Task: estimate the HISS result for a (110) slab of La2AsSe (P4/mmm, tetragonal) (12.1 Å thick layer).
Answer: calculated energy gap 0.00 eV

Q: What does r2SCAN give for Cu2Pd8Fe (C2/m, monoclinic)?
A: The unit cell dimension a is 13.70 Å, the cell parameter along the b axis is 3.898 Å, the lattice parameter c is 6.084 Å, the ρ is 11.01 g/cm^3, the nearest-neighbor distance averaged over all atoms is 2.659 Å and the interaxial angle β in the conventional cell is 106.3 degrees.

Q: What does HSE06 give for the (11-20) surface of MgCu2In (P63/mmc) (10.9 Å film) (remark: doubtful: it includes the strain energy of another functional's geometry)?
A: The surface energy per unit area is 1.08 J/m².

Q: What does PBEsol give for a (11-20) slab of Ge3Si2C (P3m1, trigonal) (5.6 Å thick layer)?
A: The electronic DOS in a window of about ±0.2 eV centered on the Fermi energy is 0.243 states/eV per atom.

Task: estimate the r2SCAN result for a (110) slab of FeVTi2 (P4/mmm, tetragonal) (6.2 Å thick layer) (remark: doubtful).
Answer: electronic DOS in a window of about ±0.2 eV centered on the Fermi energy 0.752 states/eV per atom, spin polarization near EF -9.83 % and largest atomic spin magnetic moment 2.426 Bohr magnetons

Q: What does LDA give for Ga2SeTe2 (Cm, monoclinic)?
A: The calculated HOMO-LUMO gap is 0.000 eV.

Q: What does PET-MAD-S 1.6 (machine-learned potential) give for SnCd2GeAs4 (C2, monoclinic)?
A: The mean atomic volume is 26.8 Å³ per atom.

Task: estimate the HSEsol result for Al2GaY (P4/mmm, tetragonal).
Answer: mean atomic volume 18.6 Å³ per atom

Task: estimate the r2SCAN result for Cd2CaCs2S4 (C2/m, monoclinic).
Answer: mean atomic volume 29.3 Å³ per atom

Task: estimate the r2SCAN result for a (110) slab of Ga4PtIr3 (P4/mmm, tetragonal) (6.2 Å thick layer).
Answer: nearest-neighbor distance averaged over all atoms 2.586 Å, separation of the film's two opposite outermost atomic planes 4.553 Å and min. internuclear distance 2.512 Å

Task: estimate the HSE06 result for Ti4MgCa3O12 (Pm, monoclinic).
Answer: ΔEf -3.24 eV per atom

Q: What does PBEsol+DMFT give for the (010) surface of FeRhS4 (P21/c) (5.5 Å film)?
A: The largest paramagnetic-state d-shell local moment at long times is 0.477 Bohr magnetons, the maximum equal-time d-shell moment is 1.622 Bohr magnetons and the mass enhancement factor is 1.509.

Q: What does HSE06 give for a (010) slab of Ag2Ba4N (P21/m, monoclinic) (11.5 Å thick layer) (remark: doubtful: it includes the strain energy of another functional's geometry)?
A: The surface energy per unit area is 0.30 J/m².

Q: What does MACE-MPA-0 (machine-learned potential) give for Sc5BiSb3Te (Cm)?
A: The mean atomic volume is 26.0 Å³ per atom.

Task: estimate the r2SCAN result for Sb_Pt in CsHPtF6 (C2, monoclinic) (on 1 of 4 sublattice sites).
Answer: net spin magnetization integrated over the cell 1 Bohr magnetons and largest atomic spin magnetic moment 0.292 Bohr magnetons

Q: What does PBEsol give for F_S (next to 4 Zn) in Zn4CdS2Se3 (Imm2, orthorhombic) (on 1 of 6 sublattice sites) (remark: doubtful: the moment doesn't fit the electron count, so bands are partly filled on this k-mesh)?
A: The net spin magnetization integrated over the cell is 0.875 Bohr magnetons and the largest atomic spin magnetic moment is 0.083 Bohr magnetons.

Task: estimate the r²SCAN+SOC result for Al4TaTi (Cmcm, orthorhombic).
Answer: mean atomic volume 15.8 Å³ per atom

Q: What does PBEsol give for Ti2CAs (R-3m)?
A: The elastic stiffness coefficient c13 is 139.2 GPa, the elastic stiffness coefficient c33 is 211.7 GPa, the elastic stiffness coefficient c44 is 96.01 GPa, the Poisson's ratio νH in the Hill approximation is 0.381, the aggregate compressional wave velocity VP is 6.328 km/s and the polycrystalline shear wave velocity is 2.778 km/s.

Task: estimate the PBEsol result for Co2RhSc3 (P4/mmm, tetragonal).
Answer: unit cell dimension a 3.117 Å, lattice parameter c 9.319 Å, ρ 6.524 g/cm^3, nearest-neighbor distance averaged over all atoms 2.683 Å and min. internuclear distance 2.669 Å

Task: estimate the MACE-MPA-0 (machine-learned potential) result for a (100) slab of NiFeZrSi2 (I-4m2, tetragonal) (3.7 Å thick layer).
Answer: surface energy per unit area 2.15 J/m²

Q: What does HSE06 give for Ta substituting for Cu (site 2 of 2) in Cu3AsSe4 (I-42m) (1 in 15) (remark: doubtful: the run may have ended in a false, metastable or unconverged electronic or spin state)?
A: The substitution energy E_sub is 0.20 eV.

Task: estimate the r²SCAN+rVV10 result for V_S^{0} (site 5 of 5) in Cd3Mg2S5 (R3m, rhombohedral) (30-atom host supercell, chemical potentials taken from the elemental phases).
Answer: E_form 4.16 eV

Q: What does optPBE-vdW give for Hg_Cu in MnCu2GeS4 (I-42m, tetragonal) (on 1 of 8 sublattice sites) (remark: doubtful: it includes the strain energy of another functional's geometry)?
A: The substitution energy E_sub is 1.28 eV.

Q: What does r2SCAN give for Si_Al (next to 11 Al and 1 Ni) in Al8Ni (I4/mmm, tetragonal) (on 1 of 24 sublattice sites)?
A: The electronic DOS in a window of about ±0.4 eV centered on the Fermi energy is 0.374 states/eV per atom.

Q: What does LDA give for AlInScY (F-43m, cubic)?
A: The calculated energy gap is 0.00 eV.

Q: What does sX-LDA give for a free-standing 2D crystal of Ge4SSe3 (P21/m, monoclinic) (1L)?
A: The conduction band minimum below the vacuum level is 3.47 eV.

Q: What does HISS give for a (100) slab of PdRb2H4 (P42/mnm, tetragonal) (11.6 Å thick layer)?
A: The calculated energy gap is 4.55 eV.

Task: estimate the HSE06 result for a (010) slab of orthorhombic-I ZrO2 (Pbca, orthorhombic) (10.0 Å thick layer).
Answer: calculated energy gap 5.15 eV
Experiment gives bulk ZrO2 (phase not stated) a band gap of 5.8 eV.

Task: estimate the BEEF-vdW result for Lu4SrBa5O10Te2 (I4mm, tetragonal).
Answer: mean atomic volume 20.8 Å³ per atom

Q: What does PBEsol give for Ag_Zn in LiNbO3-type SnZnO3 (on 1 of 8 sublattice sites) (remark: doubtful)?
A: The calculated maximum gap around the Fermi energy is 0.489 eV.
When undoped SnZnO3 (R3c) is measured, the band gap is 3.4 eV.

Q: What does LDA give for RbCsAs3 (Fmmm, orthorhombic) (remark: doubtful: the gap is so narrow that the bands may be inverted)?
A: The CBM effective mass is 0.45 m₀.

Q: What does WC give for Al2Ta3Zr3C4 (P3m1, trigonal)?
A: The electronic DOS in a window of about ±0.4 eV centered on the Fermi energy is 0.320 states/eV per atom.